DFT results

Formula, Case, Theory, Remark, Result
a-In–Ga–Zn–O with cation ratio In:Ga:Zn = 3:1:1, "O atom (bonded to 3 In; 3.34 Å from the defect) at an O vacancy holding one H (charge +1; as H on metal; the missing O was bonded to 2 In and 2 Zn; nearest metals Zn at 1.7 Å, Zn at 1.8 Å, In at 2.5 Å, In at 2.7 Å and Zn at 3.6 Å)", HSE06 on r²SCAN geometries, such values missed their lab check; a learned potential made the glass, ¹⁷O quadrupolar coupling constant C_Q 6.52 MHz
clean β-Ga2O3(010) surface, "Cl atom (in AlCl2; bonded to Al) of reacted AlCl3 (split into AlCl2 (on Ga and O) and Cl (on Ga)), coverage 0.73 per nm²", HSE06 ΔSCF on r²SCAN+rVV10 geometries, "its lab check passed, but had no case like this; the surface is metastable, as it has a lower form; other products may be lower", "Cl 2p3/2 binding energy (referenced to the vacuum level of the adsorbate-free surface, calibrated to one measured line) 204.98 eV"